Calculated properties

DFT (r2SCAN) predicts that S_{Te} in SnCdCu2Te4 in I-42m (6.25% S doping) has a lattice parameter a of 6.220 Å, a cell length c of 12.26 Å, an average bond length at the dopant site (4 nearest neighbors) of 2.442 Å and a volumetric strain based on volume per atom of -2.048 %. r²SCAN+SOC predicts that the BiSr3S4 (100) surface in I4/mmm (film 12.0 angstroms in thickness) has a density of electronic states g(E) within roughly 0.2 eV on either side of the Fermi level of 0.232 states/eV per atom. MACE-MPA-0 (machine-learned potential) gives Sb_{Sn} in HgSnCs2Br6 in Fm-3m (1 in every 4 substituted) a substitution energy of 0.42 eV. AM05 predicts that Sn3Ge7Si2 in P3m1 (remark: doubtful) has a density of electronic states g(E) within roughly 0.4 eV on either side of the Fermi level of 0.193 states/eV per atom. DFT (r2SCAN) gives Nb_{Mg} in MgSiO3 post-perovskite in Cmcm (1 in every 12 substituted) a calculated largest Eg near the Fermi energy of 4.137 eV and a calculated electronic gap between occupied and empty levels of 1.414 eV. Experiment gives undoped MgSiO3 (enstatite, Pbca) a band gap of 8.8 eV (300 K, normal-incidence specular reflectance). DFT-PBEsol predicts that neutral K_{i} in CuK3C4N4 in R3c (48 atoms per supercell, pure elements as reference) has a formation energy of 1.47 eV. optB88-vdW gives Al3Au2RhZrHf2 in Amm2 a density of electronic states g(E) within roughly 0.2 eV on either side of the Fermi level of 0.483 states/eV per atom. DFT-PBEsol predicts that LaAgGa6 in P4/mmm has a density of electronic states g(E) within roughly 0.4 eV on either side of the Fermi level of 0.269 states/eV per atom. DFT-PBEsol gives the Zn2RuSi (10-10) surface in P63/mmc (film 3.4 angstroms in thickness) a surface formation energy of 1.81 J/m². vdW-DF-cx gives the NiRhLaSi2 (100) surface in P4/nmm (film 6.1 angstroms in thickness) (remark: doubtful: it includes the strain energy of another functional's geometry) a surface formation energy of 1.93 J/m². DFT-PBEsol predicts that neutral V_{Zn} (site 2 of 3) in Zn7MgO8 in I-42m (supercell of 32 atoms) (remark: doubtful: the moment doesn't fit the electron count, so bands are partly filled on this k-mesh) has a net spin magnetic moment per cell of 1.75 μB and a maximum site-projected spin moment of 0.295 μB. DFT (r2SCAN) gives Zn_{Cu} (next to 2 Co, 6 Cu and 4 Ni) in Cu2NiCo in P2/m (6.25% Zn doping) a density of electronic states g(E) within roughly 0.4 eV on either side of the Fermi level of 0.624 states/eV per atom, a spin polarization P close to the Fermi level of -49.63 %, a net spin magnetic moment per cell of 18.04 μB and a maximum site-projected spin moment of 1.938 μB. r²SCAN+D3(BJ)-ATM predicts that Ir_{Ta} in B-Ta2O5 (1 in every 8 substituted) has a substitution energy of 9.03 eV. r²SCAN+D3(BJ) predicts that a sheet of YBr3 in R-3 (4 layers) has a hole effective mass (harmonic mean over directions) of 5.727 m0. DFT (LDA) predicts that a 2D form of NiSeS in R-3m (1-layer-thick film) has a density of electronic states g(E) within roughly 0.2 eV on either side of the Fermi level of 0.428 states/eV per atom. DFT (r2SCAN) gives La3Ru in Pnma a lattice parameter a of 7.251 Å, a lattice constant b of 10.04 Å and a cell length c of 6.843 Å. DFT (LDA) predicts that the (100) surface of Rb3O4F in I4/mmm (8.1 Å film) (remark: doubtful: it includes the strain energy of another functional's geometry) has a surface formation energy of 0.38 J/m². N12 predicts that neutral Al_{i} in AlNi6Te2 in Cm (36 atoms per supercell, pure elements as reference) (remark: doubtful: it includes the strain energy of another functional's geometry) has a formation energy of -0.16 eV. DFT (r2SCAN) predicts that neutral Zr_{i} in Sn2FeZr6 in P-62m (27 atoms per supercell, pure elements as reference) has a formation energy of 3.73 eV. hybrid DFT (HSE06) gives the YBaNO (010) surface in Pca21 (film 8.4 angstroms in thickness) a calculated lowest direct band-gap energy E_dir of 1.831 eV. N12 gives Cu_{Zn} in Ga2ZnMg5 in P63/mmc (1 in every 6 substituted) a density of electronic states g(E) within roughly 0.4 eV on either side of the Fermi level of 0.290 states/eV per atom. SOGGA11 gives Pt3AlCu2Ti4 in Amm2 (remark: doubtful: it includes the strain energy of another functional's geometry) a formation energy of -0.60 eV per atom. rSCAN predicts that KNaTaNbO6 in Pmmm (remark: doubtful) has a hole effective mass (harmonic mean over directions) of 1.546 m0. PET-OMat-S (machine-learned potential) gives a neutral Co vacancy in CoPt2Ni in Pmm2 (32-atom cell, from the pure elements) a formation energy of 1.33 eV. r²SCAN+D3(BJ) gives Rb substituting for K (site 1 of 2) in K2GeSe3 in P-1 (1 in 12) a calculated largest Eg near the Fermi energy of 2.051 eV and a calculated electronic gap between occupied and empty levels of 2.051 eV. DFT (LDA) predicts that neutral In_{Sc} (site 1 of 4) in InSc7N8 in Pmmm (32 atoms per supercell, pure elements as reference) (remark: doubtful: it includes the strain energy of another functional's geometry) has a formation energy of 4.76 eV. DFT-PBEsol predicts that Au4Mn3 in I4/mmm (remark: not the ground state) has a density of electronic states g(E) within roughly 0.4 eV on either side of the Fermi level of 0.586 states/eV per atom, a spin polarization P close to the Fermi level of -36.21 % and a maximum site-projected spin moment of 3.854 μB. DFT (r2SCAN) predicts that neutral V_{Sb} in SnCuSbSe3 in P21/m (supercell of 24 atoms) has a mean outward relaxation of the nearest neighbours around the defect of 0.096 Å and a maximum change in position of a host atom of 0.926 Å. MACE-MPA-0+D3(BJ) (machine-learned potential) predicts that neutral V_{S} (site 5 of 5) in Zn4Mg2S5Se in Cm (36 atoms per supercell, pure elements as reference) has a formation energy of 4.03 eV. DFT (r2SCAN) gives neutral Si_{Sn} in SnPdBaSi2 in I4mm (supercell of 25 atoms) a mean outward relaxation of the nearest neighbours around the defect of -0.267 Å and a maximum change in position of a host atom of 0.318 Å. DFT (r2SCAN) predicts that the Co3Mn2Ta (010) surface in Cmmm (film 18.5 angstroms in thickness) has a surface formation energy of 2.78 J/m². DD-r²SCANH predicts that Zn6MgO7 in Cm has a calculated largest Eg near the Fermi energy of 3.677 eV and a calculated electronic gap between occupied and empty levels of 3.677 eV.